{"formula": "Mn3Fe2Co2", "sg": "Fmmm", "xc": "PET-OMat-S (machine-learned potential)", "formation energy [eV per atom]": 0.06}
{"formula": "TiSn2S4Se2", "sg": "P-3m1", "xc": "HSE06+D3(BJ)", "remark": "doubtful: it includes the strain energy of another functional's geometry", "formation energy [eV per atom]": -0.80}